DFT results

| Formula | Space group | Case | Functional | Remark | Relative energy E$_{rel}$ (reference: P41212 structure) [meV per atom] |
|---|---|---|---|---|---|
| carbon dioxide | P3$_1$21 | - | PBEsol+D3 | - | 78.61 |
| fluorite silicon(IV) oxide | - | - | GGA-PBE | - | 1270 |
| alpha-tellurium(IV) oxide | - | - | GGA-PBE | - | 0.00 |
| alpha-quartz germanium(IV) oxide | - | - | SevenNet-l3i5 (machine-learned potential) | - | -0.61 |
| tin difluoride | P4$_1$2$_1$2 | P212121 starting geometry | DFT-LDA | doubtful: it includes the strain energy of another functional's geometry | 0.08 |
| HS | P63mc | - | PET-OMat-S (machine-learned potential) | doubtful: it includes the strain energy of another functional's geometry | 387.7 |